Computed values

Formula, Symmetry, Case, Functional, Remark, Result, experimental value
MoSe2, P21/m, "sheet, 1 layer", rev-vdW-DF2, -, mean distance to the nearest neighbour 2.545 Å; height between the outermost atoms 3.756 Å; lattice constant a 3.268 Å; lattice constant b 5.926 Å, -
GeSiO4, P21212, "V_O (q = 0) center (next to 1 Ge and 2 Si), 24-atom cell", DFT-PBE, -, mean outward shift of the defect site's first shell of neighbours -0.046 Å; largest shift of a host atom 0.516 Å, -
hafnium titanium oxide HfTi3O8, I-42m, -, DFT-PBE, -, highest zone-centre vibration of the computed cell 777.2 cm⁻¹, -
Al3Ga4BN4As4, P3m1, "Sb_As center (next to 3 Al and 1 Ga), 1 in 8", DFT-r2SCAN, -, density of states within about 0.4 eV of the Fermi level 0.133 states/eV per atom, -
elemental silicon-XII, -, "H_i (q = 0) center, 32-atom cell", WC, doubtful, net spin moment of the cell 0.097 μB; largest spin moment on one atom 0.009 μB, -
C2As2Te, P-3m1, "V_As (q = 0) center, 35-atom cell", DFT (LDA), -, density of states within about 0.4 eV of the Fermi level 0.268 states/eV per atom, -
AlInB2P4, R3m, -, DFT (LDA), "doubtful: the average over energy may be far from the value at the Fermi level itself, and can even change the other way", density of states within about 0.4 eV of the Fermi level 0.082 states/eV per atom, -
Ga2AlPAs2, I-4m2, "(100) surface, 7.9 Å film", DFT-r2SCAN, -, electron affinity 4.11 eV, -
strontium calcium silicide SrCaSi, Pnma, "(010) slab, 4.9 Å film", DFT-PBEsol, -, surface energy 0.60 J/m2, -
Al2CTe, R3m, -, r2SCAN+SOC, doubtful: it includes the strain energy of another functional's geometry, formation energy -0.05 eV/atom, -
tetragonal SrHfO3, I4/mcm, -, WC, doubtful: it includes the strain energy of another functional's geometry, formation energy -3.47 eV/atom, SrHfO3 (Pnma): formation enthalpy = -426.26 kcal/mol (298 K)
niobium tantalum carbide NbTaC2, P4/mmm, "(110) slab, 11.2 Å film", DFT (LDA), -, work function 4.00 eV, -
BaMn2P2, I4/mmm, "Se substituting for P, 1 in 10", DFT-r2SCAN, doubtful: it includes the strain energy of another functional's geometry, substitution energy 0.25 eV, -
PbMgO2, P4/nmm, "(100) surface, 4.8 Å film", PBE+D3, -, work function 4.25 eV, -
CaCl2-type calcium dibromide, -, "Se_Br center, 1 in 16", DFT-PBEsol, -, substitution energy 2.63 eV, -
BiSb3Te6, Cm, "nanosheet, 1 layer", r2SCAN+rVV10, doubtful: it includes the strain energy of another functional's geometry, formation energy 0.05 eV/atom, -
YPt2Si2, P4/nmm, "(100) surface, 8.4 Å film", PET-MAD-S 1.6 (machine-learned potential), -, surface energy 1.45 J/m2, -
In2NP(11-20) surface, P3m1, 7.6 Å film, DFT-PBEsol, -, electron affinity 4.61 eV, -
Ca4In4SbAs3, R3m, "neutral Ca vacancy (site 2 of 2), 24-atom cell", DFT-HSE06, -, calculated gap between filled and empty levels 0.000 eV, -
Ti4CN3, Pm-3m, -, GFN1-xTB (tight binding), -, volume 9.4 Å³/atom, -
AlB2-type scandium diboride, P6/mmm, -, revPBE, -, density of states within about 0.4 eV of the Fermi level 0.298 states/eV per atom, -
cobalt indium antimonide Co2InSb, C2/m, -, MACE-MPA-0 (machine-learned potential), -, bulk modulus 106 GPa, -
In5P4Sb, R3m, -, DFT-PBEsol, -, volume 27.1 Å³/atom, -
W3NbS5Se3, Cm, "nanosheet, 2 layers", DFT-PBE, -, density of states within about 0.2 eV of the Fermi level 0.362 states/eV per atom, -
carborundum (SiC), P63/mmc, "(10-10) slab, 7.5 Å film", DFT-PBE, -, work function 6.02 eV, "SiC (phase not stated): work function = 3.5 eV (effective Richardson value, thermionic emission)"
palladium titanium molybdenum sulfide PdTiMoS6, Cm, "nanosheet, 1 layer", PBE+D3(BJ), -, cleavage energy 0.58 J/m2, -
manganese iron phosphide MnFeP2, Pmn21, "V_Mn (q = 0) center, 32-atom cell", DFT-PBEsol, -, mean outward shift of the defect site's first shell of neighbours -0.038 Å; largest shift of a host atom 0.089 Å, -
GaAl4As3Sb2, Cm, "neutral Al interstitial, 30-atom cell", DFT-PBE, -, largest shift of a host atom 0.144 Å, -
fcc platinum, -, -, DFT (LDA), doubtful, density of states within about 0.4 eV of the Fermi level 1.462 states/eV per atom, -
ZrMg4GeO8, I-4, -, DFT-PBEsol, -, shear modulus (Hill average) 27.90 GPa; Young's modulus (Hill average) 76.29 GPa; highest zone-centre vibration of the computed cell 762.7 cm⁻¹; energy of mixing from Mg2GeO4 and Mg2ZrO4 in the I-42d structure 18.43 meV/atom; Poisson's ratio (Hill average) 0.367, -
hafnium niobium sulfide HfNbS4, P2/m, "vanadium replacing Nb, 1 in 4", PBE+D3(BJ), -, spin polarisation near the Fermi level 15.19 %, -
indium gallium antimonide InGaSb2, Cm, -, DFT (LDA), -, density of states within about 0.2 eV of the Fermi level 0.391 states/eV per atom, -